Simulation summary

BaHfO₂S (P4/mmm)
functional: RPBE
E_form: -2.71 eV/atom

MoCoSi (F4̄3m)
functional: GGA-PBE
E_form: -0.21 eV/atom